DFT results

## gaseous Pd(acac)⁺, singlet, cation of: (acetylacetonato)palladium
ωB97X-D3(BJ) results
Hirshfeld charge of the palladium atom: 0.83 e
Hirshfeld charge on the 2,4-pentanedionato ligand: 0.17 e

## one N2 molecule on free-standing monolayer h-BN with a triangular nine-atom hole (six B and three N) whose 9 rim atoms each carry one H
RPBE-D3(0) on r²SCAN+rVV10 geometries results
remark: r2SCAN+rVV10 missed its lab check on the few such cases measured
physisorption energy (negative if bound): -0.162 eV

## amorphous InZnO_x (In/Zn = 1/5), metal with a share of the trapped electrons at an O vacancy (charge 0)
HSE06 ΔSCF on r²SCAN geometries results
remark: not checked against measurements; a learned potential made the glass; some sites may ionize in a larger cell
mean In 3d core-level binding-energy shift over 5 In sites (relative to the In mean in the defect-free film): -0.25 eV
ΔEB(In 3d) relative to the In average in the defect-free film (minimum of 5 In sites): -0.58 eV
In 3d core-level binding energy shift relative to the In average in the defect-free film (maximum over 5 sites where the atom is In): 0.11 eV
1σ width of the In 3d core-level shift (CLS) distribution for the 5 sites where that species is In: 0.28 eV
mean Zn 2p core-level binding-energy shift over 9 Zn sites (relative to the Zn mean in the defect-free film): -0.11 eV
ΔEB(Zn 2p) relative to the Zn average in the defect-free film (minimum of 9 Zn sites): -0.65 eV

## gas-phase reaction between WF6 and SiCl2 yielding the insertion product W(SiCl2F)F5
transition-state theory with Eckart tunneling on ωB97M-V//ωB97X-D3(BJ) results
remark: this method missed its lab check on rates; may be far slower at low pressure
log₁₀ reaction probability per collision (100 °C, high-pressure limit): -11.3
log₁₀ reaction probability per collision (200 °C, high-pressure limit): -10.0
log₁₀ reaction probability per collision (300 °C, high-pressure limit): -9.1
log₁₀ reaction probability per collision (400 °C, high-pressure limit): -8.5

## substitutional O on the Se site in freestanding 2H-MoSe2 monolayer
DFT-HSE06 results
thermodynamically stable charge state with the Fermi level at mid-gap: 0.00 e
only stable charge state: 0.00 e

## bond-breaking step HCOOH* → COOH* + hydrogen adatom on molybdenum (110) with a preadsorbed CH2CHCH2 density of 2.7 nm⁻², 1.12 nm² of surface per periodic cell
rev-vdW-DF2 results
remark: this method missed its lab check on clean surfaces' barriers
forward barrier Ea,fwd, referenced to the adsorbed reactant: 0.18 eV
reverse reaction barrier with respect to separately adsorbed products: 0.95 eV
transition-state destabilization relative to the clean surface, both energies referenced to the gas (positive = less stable): 0.14 eV

## Al3Sc (Pm-3m), free-standing 1.18 nm thick (111) film, 5 atomic layers, with 3.5 O atoms/nm² adsorbed in an ordered layer on the top face
DFT-r2SCAN results
optimized spacing between layers 1 and 2, counted from the top surface: 2.449 Å
optimized spacing between layers 2 and 3, counted from the top surface: 2.382 Å
optimized spacing between layers 3 and 4, counted from the top surface: 2.385 Å

## dissociative (e,2e) reaction of gas-phase TeF3 leading to neutral TeF2 and the F⁺ ion
r²SCAN-D4//ωB97X-D3(BJ) results
remark: not checked against measurements
thermochemical onset at 0 K: 21.05 eV

## hafnon (HfSiO4), Si_Hf, in the q = -2 charge state
DFT-r2SCAN results
remark: such values missed their lab check; the frozen core may make Si's shifts 10 to 20% too large
ΔEB(Si 2p) w.r.t. perfect bulk (initial-state approx., 1 atom, 0.0 Å from defect center): -1.80 eV
ΔEB(Si 2p) w.r.t. perfect bulk (initial-state approx., 1 atom, 2.9 Å from defect center): -0.78 eV
ΔEB(Si 2p) w.r.t. perfect bulk (initial-state approx., 1 atom, 3.1 Å from defect center): -0.96 eV
Si 2p binding energy shift from the defect-free crystal in the initial-state approximation, for one atom 3.4 Å from the defect centre (lower value of 2 site types at this distance): -0.42 eV
Si 2p BE shift vs. defect-free bulk in the initial-state approximation (single atom 3.4 Å from the defect centre, higher-valued of 2 environments at this distance): -0.34 eV
ΔEB(Si 2p) w.r.t. perfect bulk (initial-state approx., 1 atom, 4.0 Å from defect center): -1.01 eV

## amorphous In-Ga-Zn-O (In:Ga:Zn = 2:1:1), Zn atom (bonded to 4 O; 3.15 Å from the defect) at an O vacancy (charge 0; the missing O was bonded to 4 In; nearest metals In at 1.9 Å, In at 2.2 Å, In at 2.6 Å, In at 2.7 Å and Zn at 3.2 Å)
LAK on r²SCAN geometries results
remark: such values missed their lab check; a learned potential made the glass; the sign means little, as η is near 1
zinc-67 quadrupolar coupling C_Q: 27.8 MHz

## SiO2/Si(110) stack, Si atom (bonded to 1 H at 1.47 Å, 2 O at 1.62 to 1.63 Å and 1 Si at 2.34 Å; 1.4 Å into the amorphous SiO2 from the interface) in a stack
r²SCAN ΔSCF on HSE06 geometries results
remark: atoms' shifts narrowly missed their lab check; one small model of the interface; the frozen core made Si's shifts 12% too large in test molecules; includes this model's interface dipole
EB − ⟨EB⟩ for Si 2p (average taken inside the Si layer): 1.99 eV

## the aqueous cleavage of the Si-H bond of Si-H at a corner of a ten-atom cage cut from silicon and capped with H, as on a (111) face (a cluster model of silicon) by HF2⁻, 3 further explicit waters, etchant at 1 mol/L, associative path
ωB97M-V/SMD//B3LYP-D4 results
remark: this method missed its lab check; the change with temperature is unreliable
ΔG‡ at 80 °C (maximum rise in G from the reactants or any prior minimum): 132.9 kJ mol⁻¹
log₁₀(k_TST/s⁻¹) per bond (80 °C, [etchant] = 1 M): -6.8

## elementary step cyclo[C(C(C)(CH))CHCHC(CH2)CHCH]* -> cyclo[C(C(C)2)CHCHC(CH2)CHCH]* + H* on the Ru(0001) surface
optB88-vdW//rev-vdW-DF2 results
remark: the same calculation in rev-vdW-DF2 missed its lab check
forward barrier Ea,fwd, referenced to the adsorbed reactant: 0.54 eV

## HCl-mediated Si–Ge bond scission in the SiGe model cluster Si(GeH3)(OH)2-GeH3 in water, 3 additional explicit water molecules, 1 M preassociated etchant, direct pathway without adduct formation
ωB97M-V/SMD//B3LYP-D4 results
remark: this method missed its lab check; ωB97M-V's barriers for Ge and SiGe are far above those from measured etch rates
gas-phase electronic term ΔE‡_gas of the Gibbs energy of activation at 25 °C: -11.9 kJ mol⁻¹
continuum solvation contribution to the Gibbs energy of activation at 25 °C: 49.8 kJ mol⁻¹
ZPE part of the Gibbs barrier (25 °C): 5.2 kJ mol⁻¹
thermal enthalpy term in the activation free energy at 25 °C: 1.5 kJ mol⁻¹
entropy term (-TΔS) of the free energy barrier at 25 °C: 50.3 kJ mol⁻¹

## the gas-phase dissociative electron attachment e⁻ + ScCl2(NEtMe) → ScCl2 + NEtMe⁻
B2GP-PLYP-D3(BJ)//ωB97X-D3(BJ) results
remark: not checked against measurements
thermochemical onset at 0 K: 3.52 eV

## bare NiSi(010), in the setting Pnma, whose b is the shortest axis, Cl atom (bonded to Mo, and to Ni of the surface) of intact adsorbed MoO2Cl2, coverage 0.89 per nm²
RPBE ΔSCF on r²SCAN+rVV10 geometries results
remark: not checked against measurements; the thin slab distorts; the surface is metastable, as it has a lower form
Cl 2p3/2 BE shift (after adding the work function of the surface without adsorbates, reference: Cl attached to Mo in MoO2Cl2 vapor): -3.23 eV

## SiCl3 surface species on C54-TiSi2(131) with Si and Ti in the outermost layer (axis lengths a < b < c)
rev-vdW-DF2 results
remark: this method missed its lab check; some starts fell apart, so it may be short-lived
reaction energy to form it from the gases HCl, SiH4 and H2: -4.48 eV

## W (Im-3m, No. 229), random distribution of Si on the W sublattice, 3.0 defects per 100 lattice sites
DFT-PBEsol results
N(EF): 0.43 states/(eV atom)

## an isolated pair of neutral Cu and Os atoms, lowest electronic state found, spin-unrestricted
scalar-relativistic MP2 results
remark: unlike r2SCAN's
Nα − Nβ at R = 1.5 Å: 1

## clean (001) surface of silicon with 2×1 periodicity, reaction SiH3CH3(g) → SiH2CH3* + H* (dissociative adsorption) at the two atoms of one dimer (bare Ge and bare Ge), cell cross-section 2.36 nm² parallel to the surface
transition-state theory on RPBE//r²SCAN+rVV10 results
remark: r2SCAN+rVV10 missed its lab check on barriers
log10 of the gas-surface reaction rate in s⁻¹ per free site at a reactant gas pressure of 1 Torr and 400 °C: -3.3
log10 of the gas-surface reaction rate in s⁻¹ per free site at a reactant gas pressure of 1 Torr and 600 °C: -2.0
log10 of the gas-surface reaction rate in s⁻¹ per free site at a reactant gas pressure of 1 Torr and 800 °C: -1.2
log10 of the gas-surface reaction rate in s⁻¹ per free site at a reactant gas pressure of 1 Torr and 1000 °C: -0.5

## gaseous Ni(allyl)2, name: bis(allyl)nickel
B2GP-PLYP-D3(BJ)//ωB97X-D3(BJ) results
remark: not checked against measurements; spin-contaminated
vertical ionization potential: 8.01 eV

## low-density a-InGaZnO4 model with ρ = 4.75 g·cm⁻³, H atom (neighbours Zn at 1.73 Å (which has 3 O), In at 1.87 Å (3 O); nearest O at 2.65 and 2.69 Å) at an O vacancy holding one H (charge +1; as H on metal; the missing O was bonded to 2 In and 1 Ga; nearest metals Ga at 1.9 Å, In at 2.4 Å, In at 2.9 Å, Zn at 3.3 Å and Zn at 4.0 Å)
HSE06 on r²SCAN geometries results
remark: such values missed their lab check, which had only other elements; a learned potential made the glass
²H quadrupole coupling C_Q (eQV_zz/h): 0.052 MHz
asymmetry parameter of the nuclear quadrupole interaction: 0.55

## Ga2O3 (C2/m, No. 12), β-Ga2O3 structure, b < c < a, β = 104°, uniaxial strain perpendicular to (100), in-plane lattice parameters fixed
HSE06 on r²SCAN geometries results
remark: past the first instability in r2SCAN; on a coarse k-mesh that may miss the band edges
Eg at the highest stress reached with r2SCAN: 3.41 eV

## β-Si3N4(0001) functionalized with NH2 at 6.0/nm² and NH at 6.0/nm², band of the rock of NH2 bonded to Si (the higher in wavenumber of 2 such; one mode per cell) at the reacting site after the step N-H* + HfCp(NMe2)3 → N-Hf(C5H5)(NMe2)2* + HNMe2, cell covering 1.5 square nanometres
r²SCAN+rVV10 results
remark: not checked against measurements; the product may have lower forms
IR intensity per cell with the field normal to the surface: 3.1 km/mol